Simulation summary

r2SCAN+rVV10 with HSE06 band edges run on HgIn4P4S [R3m], lithium on the mercury site, growth conditions giving the lowest defect formation energy finished: formation energy with Fermi level in mid gap = 1.06 eV